Computed values

InGaZnO4 (amorphous), O atom (bonded to 3 In and 1 Zn; 3.13 Å from the defect) at an O vacancy with one H 2.2 Å away (charge -1; as H on metal; the missing O was bonded to 1 In, 1 Ga and 1 Zn; the metals nearest to the vacant site are In at 1.6 Å, Ga at 1.7 Å, Zn at 2.5 Å, Zn at 2.7 Å and Ga at 3.7 Å) / r²SCAN (remark: such values missed their lab check; a learned potential made the glass; metals trap two of the electrons, and in HSE06 such forms are almost never as stable as charge +1; the sign means little, as η is near 1) / nuclear quadrupole coupling constant C_Q of ¹⁷O -2.58 MHz / electric-field-gradient (EFG) asymmetry η 1
amorphous mixed oxide of indium, gallium and zinc in the atomic proportions 3:2:1, O atom (bonded to 1 In and 2 Ga; 3.75 Å from the defect) at an O vacancy holding two H (charge 0; as two H on metals; the missing O was bonded to 1 In and 2 Ga; nearest metals Ga at 2.1 Å, In at 2.1 Å, Ga at 2.4 Å, Ga at 3.2 Å and In at 3.7 Å) / LAK on r2SCAN geometries (remark: such values missed their lab check; a learned potential made the glass) / nuclear quadrupole coupling constant C_Q of ¹⁷O 5.52 MHz